{"compound": "Pt6SnZr", "space_group": "#225", "method": "TM", "cell volume per atom [Å³/atom]": 16.1}